Computed values

SrSn$_{2}$Ge$_{2}$ in P-3m1, #164 by hybrid DFT (HSE06) -> computed band gap 0.0 eV
MoNiCu2 in P4mm by hybrid DFT (HSE06) -> computed band gap 0.0 eV